Calculated properties

Rb2Se6Tc3 in C2/c by r²SCAN+rVV10 shifted to the HSE06 gap => refractive index at long wavelengths 3.08, electronic permittivity 9.50, refractive index at 589 nm 3.92, birefringence at long wavelengths 0.129, birefringence at 589 nm 0.594, onset of direct absorption at 1 per μm 1.71 eV
Sr2GdRuO6 in I4/m by r²SCAN shifted to the HSE06 gap => refractive index at long wavelengths 2.24, electronic permittivity 5.03, refractive index at 589 nm 2.39, birefringence at long wavelengths 0.000, birefringence at 589 nm 0.004, onset of direct absorption at 1 per μm 3.04 eV
F12In3K2Rb in R-3m by r²SCAN shifted to the HSE06 gap => refractive index at long wavelengths 1.40, electronic permittivity 1.96, refractive index at 589 nm 1.41, birefringence at long wavelengths 0.020, birefringence at 589 nm 0.021, Abbe number 79
GeHgK2O4 in I-4 by r²SCAN shifted to the HSE06 gap => refractive index at long wavelengths 1.83, electronic permittivity 3.34, refractive index at 589 nm 1.89, birefringence at long wavelengths 0.079, birefringence at 589 nm 0.075, Abbe number 16
Ba5Cu2S6 in Pbam by r²SCAN+rVV10 shifted to the HSE06 gap => refractive index at long wavelengths 2.24, electronic permittivity 5.01, refractive index at 589 nm 2.39, birefringence at long wavelengths 0.064, birefringence at 589 nm 0.079, onset of direct absorption at 1 per μm 2.36 eV
HgPbP14 in Pnma by r²SCAN shifted to the HSE06 gap => refractive index at long wavelengths 3.13, electronic permittivity 9.80, refractive index at 589 nm 3.66, birefringence at long wavelengths 0.265, birefringence at 589 nm 0.354, onset of direct absorption at 1 per μm 2.24 eV
KO4RbU in I4mm by r²SCAN shifted to the HSE06 gap + spin-orbit coupling => refractive index at long wavelengths 1.83, electronic permittivity 3.36, refractive index at 589 nm 1.88, birefringence at long wavelengths 0.017, birefringence at 589 nm 0.000, Abbe number 27
BaMnO3 in P-6m2 by r²SCAN+U shifted to the HSE06 gap => refractive index at long wavelengths 2.27, electronic permittivity 5.16, refractive index at 589 nm 2.38, birefringence at long wavelengths 0.154, birefringence at 589 nm 0.186, Abbe number 15
Rb3ScTe6Y2 in C2/m by r²SCAN shifted to the HSE06 gap + spin-orbit coupling => refractive index at long wavelengths 2.47, electronic permittivity 6.10, refractive index at 589 nm 2.79, birefringence at long wavelengths 0.166, birefringence at 589 nm 0.331, onset of direct absorption at 1 per μm 2.38 eV
CeUBr2Cl4 in Pm by r²SCAN+U shifted to the HSE06 gap => refractive index at long wavelengths 1.91, electronic permittivity 3.63, refractive index at 589 nm 1.95, birefringence at long wavelengths 0.061, birefringence at 589 nm 0.068, onset of direct absorption at 1 per μm 2.67 eV
Mg5I2O12 in P1 by r²SCAN shifted to the HSE06 gap => refractive index at long wavelengths 1.80, electronic permittivity 3.25, refractive index at 589 nm 1.83, birefringence at long wavelengths 0.031, birefringence at 589 nm 0.033, Abbe number 44
Sr2OSe in P4/nmm by r²SCAN+rVV10 shifted to the HSE06 gap => refractive index at long wavelengths 2.06, electronic permittivity 4.25, refractive index at 589 nm 2.14, birefringence at long wavelengths 0.044, birefringence at 589 nm 0.058, Abbe number 18